the CH3NC(CH3)NCH2 adsorbate on the Al/Sc-terminated Al3Sc(111) facet was studied in detailed balance with unit sticking on r2SCAN+rVV10//rev-vdW-DF2 (remark: the same calculation in rev-vdW-DF2 missed its lab check on binding energies), where its log₁₀ of the desorption rate coefficient in s⁻¹ at 200 °C equals -15.9, its log₁₀ of the desorption rate coefficient in s⁻¹ at 300 °C equals -9.9 and its log₁₀ of the desorption rate coefficient in s⁻¹ at 400 °C equals -5.7.